We ran DFT-LDA on TaAuZn4 (P6/mmm) and found that its mean atomic volume is 14.4 Å^3/atom.
When BaCaSn (Pnma) is calculated with HSE06 hybrid DFT, the computed energy band gap is 0.62 eV.
When Ge3Si5 (P-4m2) ((110) plane strained biaxially by +2.4%) is calculated with HSE06 hybrid DFT, the computed minimum direct band gap is 1.171 eV.
When HfTiAuCu (P4mm) is calculated with PET-OMat-S (machine-learned potential), the G_VRH is 69.22 GPa, the Young's modulus (Voigt–Reuss–Hill average) is 177.0 GPa, the single-crystal elastic constant C11 is 192.5 GPa, the single-crystal elastic constant C12 is 106.2 GPa, the single-crystal elastic constant C13 is 95.98 GPa and the single-crystal elastic constant C33 is 216.7 GPa.